First-principles data

Mo(110), with half a layer of O in threefold hollows (2×1), reaction BuSH → SBu* + H* (by S-H scission, with the H going to the surface's O; BuSH = butanethiol), 1.12 nm² cell / RPBE//r2SCAN+rVV10 (remark: not checked against measurements) / ΔE_r for forming the adsorbed products from the non-interacting reactants: -0.22 eV
bare Ru(0001) slab, reaction EtI → I* + C2H5* (EtI = iodoethane), 1.01 nm² surface unit cell / optB88-vdW//r2SCAN+rVV10 (remark: not checked against measurements) / ΔE_r for forming the adsorbed products from the non-interacting reactants: -2.76 eV
Co(CH₂CHCH)(CO)₃* → Co(CO)₃* + CH₂CHCH* on Al/Co-terminated CoAl(110) / RPBE//rev-vdW-DF2 (remark: this method puts whole depositions too far uphill; the program warned about an electronic state) / surface reaction energy ΔE, each adsorbate in its own cell: -0.04 eV
the reaction MoO(NH3)Cl* → MoOCl* + NH3* on Mo/N-terminated β-Mo2N(001) / optB88-vdW//rev-vdW-DF2 (remark: this method puts whole depositions too far uphill; the program warned about an electronic state) / surface reaction energy ΔE, each adsorbate in its own cell: -0.22 eV
W(OH)(ads) → W(ads) + OH(ads) on W(110) / RPBE//rev-vdW-DF2 (remark: this method puts whole depositions too far uphill) / surface reaction energy ΔE, each adsorbate in its own cell: 0.48 eV
SiOCH model surface of methylated a-SiO₂ (2.8 Si-CH₃/nm², 1.4 OH/nm²), reaction O-H* + Ru(EtCp)2 → O-Ru(EtCp)* + EtCpH (Ru(EtCp)2 = bis(ethylcyclopentadienyl)ruthenium) at a full inhibitor layer of benzoic acid (bound by PhCOOH + OH* → C7H5O2* + H2O; 0.7 per nm²), 1.45 nm² surface unit cell / HSE06-D3(BJ)//r2SCAN+rVV10 (remark: not checked against measurements; one patch of a glass that a learned potential made; the separated products may be too high; the slab may have a lower form) / ΔE_rxn (separated reactants → separated products): 2.39 eV
organosilicate glass (SiCOH) with two methyl groups to three Si (modelled as Si27C18O45H54), reaction Si-CH3 + H2 → Si-H + CH4 of one molecule with one Si-CH3 bond, at one 1.84 Å bond picked for a low product, with the attacked Si bonded to 3 O and 1 C, and the leaving C to 3 H and 1 Si at angles of 107°, 112° and 113° to the bond / r2SCAN on r2SCAN+rVV10 geometries (remark: the same calculation in r2SCAN+rVV10 missed its lab check on reaction energies; the glass is a bond-switching model) / ΔE_rxn (vs. free molecule + empty glass, by-product removed to the gas phase, negative = favourable): -0.32 eV
dissociation of adsorbed CH₂NH into adsorbed CH₂N and H on Cu(111) / rev-vdW-DF2 (remark: not checked against measurements) / surface reaction energy ΔE, each adsorbate in its own cell: 0.21 eV
the reaction SiCl* + H* → HCl* + Si* on Rh(111) / r2SCAN+rVV10//rev-vdW-DF2 (remark: not checked against measurements; the slab's lower magnetic state isn't used) / surface reaction energy ΔE, each adsorbate in its own cell: 1.72 eV
amorphous Si₃N₄ with surface densities of 4.3 NH₂ and 4.3 NH per nm², reaction [C6H4N3]* + Mo(CO)6 → [C6H4N3]Mo(CO)5* + CO at a full inhibitor layer of benzotriazole (bound by benzotriazole + NH2* → C6H4N3* + NH3; 3.4 per nm²), less one molecule per cell,, 1.16 nm² surface unit cell / r2SCAN+rVV10 (remark: not checked against measurements; its edge-sharing tetrahedra may be unusually reactive; one patch of a glass that a learned potential made; the separated products may be too high; the slab has a lower form) / ΔE_rxn (separated reactants → separated products): 0.56 eV
2×1-reconstructed Si(100) with both atoms of each dimer terminated by one H apiece, reaction HfCp2Me2 → Hf(C5H5)2Me* + Me* (opening one of the surface's Si-Si bonds; HfCp2Me2 = bis(cyclopentadienyl)dimethylhafnium), 1.18 nm² surface unit cell / ωB97M-V//r2SCAN+rVV10 (remark: not checked against measurements) / ΔE_r for forming the adsorbed products from the non-interacting reactants: -0.69 eV
reaction Al(CH3CH(CH2)CH3)(Cp)* → Al(CH3CH(CH2)CH3)* + (Cp)* on Al-terminated θ-CuAl2(001) / rev-vdW-DF2 (remark: this method puts whole depositions too far uphill; a bond is so stretched that an adsorbate may be little more than its pieces) / surface reaction energy ΔE, each adsorbate in its own cell: -0.19 eV